At the transition-state theory on HSE06-D3(BJ)//r2SCAN+rVV10 level, the reaction O-H* + Ru(cymene)(chd) → O-Ru(chd)(cymene·H)* (Ru(cymene)(chd) = (1,3-cyclohexadiene)(p-cymene)ruthenium) at a full inhibitor layer of (dimethylamino)trimethylsilane (bound by SiMe3(NMe2) + H* → SiC3H9* + C2H7N; 2.8 per nm²) on amorphous SiO2 with 4.1 OH per nm² (1.45 nm² cell, gas at 10 Pa) (remark: not checked against measurements; from a constrained structure, not a true saddle; includes a rearrangement of the surface; one patch of a glass that a learned potential made; the slab has a lower form; with estimated vibrations) shows a common logarithm of the forward reaction rate coefficient (per second, from the adsorbed state) at 250 °C of -34.1.
At the transition-state theory on optB88-vdW//r2SCAN+rVV10 level, the reaction MoCl5 → MoCl4* + Cl* at a full inhibitor layer of ethanethiol (bound by EtSH + OH* → C2H5S* + H2O; 4.5 per nm²) on amorphous Al2O3 with 7.2 OH/nm² (1.11 nm² cell, gas at 10 Pa) (remark: not checked against measurements; from a constrained structure, not a true saddle; one patch of a glass that a learned potential made; the slab has a lower form; with estimated vibrations) shows a common logarithm of the forward reaction rate coefficient (per second, from the adsorbed state) at 400 °C of -3.8.
At the transition-state theory on optB88-vdW//r2SCAN+rVV10 level, the reaction [I]* + HfCl4 → Cl* + [I]HfCl3* at a full inhibitor layer of iodoethane (bound by EtI → C2H5* + I*; 1.7 per nm²), less one molecule per cell, on amorphous HfO2 with 6.7 OH per nm² (1.19 nm² cell, gas at 10 Pa) (remark: not checked against measurements; one patch of a glass that a learned potential made; with estimated vibrations) shows a common logarithm of the forward reaction rate coefficient (per second, from the adsorbed state) at 250 °C of -6.0.
According to transition-state theory on optB88-vdW//r2SCAN+rVV10, the reaction AlMe2(OiPr) → C5H12AlO* + H* (by C-H scission; AlMe2(OiPr) = isopropoxodimethylaluminium) at a full inhibitor layer of acetylacetone (enol) (bound by Hacac → C5H7O2* + ½ H2; 2.7 per nm²) on bare Cu(111) slab (1.48 nm² cell, gas at 10 Pa) (remark: not checked against measurements; the inhibitors move aside, over an unknown barrier; with estimated vibrations) has a common logarithm of the forward reaction rate coefficient (per second, from the adsorbed state) at 250 °C of -8.3.
At the transition-state theory on HSE06-D3(BJ)//r2SCAN+rVV10 level, the reaction N-H* + PH3 → N-PH2* + H2 on amorphous Si3N4 with 4.3 NH2 and 4.3 NH per nm² (1.16 nm² cell, gas at 10 Pa) (remark: r2SCAN+rVV10 missed its lab check on sticking probabilities; its edge-sharing tetrahedra may be unusually reactive; one patch of a glass that a learned potential made; the slab has a lower form) shows a common logarithm of the forward reaction rate coefficient (per second, from the adsorbed state) at 250 °C of -11.3.
At the transition-state theory on optB88-vdW//r2SCAN+rVV10 level, the reaction [C4H7O]* + Ru(EtCp)(dmpd) → dmpd* + [C4H7O]Ru(EtCp)* (Ru(EtCp)(dmpd) = (2,4-dimethylpentadienyl)(ethylcyclopentadienyl)ruthenium) at a full inhibitor layer of butanal (bound by butanal → C4H7O* + ½ H2; 3.8 per nm²) on bare Ru(0001) slab (1.57 nm² cell, gas at 10 Pa) (remark: not checked against measurements; from a constrained structure, not a true saddle; with estimated vibrations) shows a common logarithm of the forward reaction rate coefficient (per second, from the adsorbed state) at 250 °C of -36.2.
At the transition-state theory on optB88-vdW//r2SCAN+rVV10 level, the reaction MoOF4 → MoF4* + O* at a full inhibitor layer of acetylacetone (enol) (bound by Hacac → C5H7O2* + ½ H2; 2.7 per nm²) on bare W(110) slab (1.48 nm² cell, gas at 10 Pa) (remark: not checked against measurements; from a constrained structure, not a true saddle; the adsorbed precursor is ionized, so this holds only at about one per cell; with estimated vibrations) shows a common logarithm of the forward reaction rate coefficient (per second, from the adsorbed state) at 400 °C of -2.4.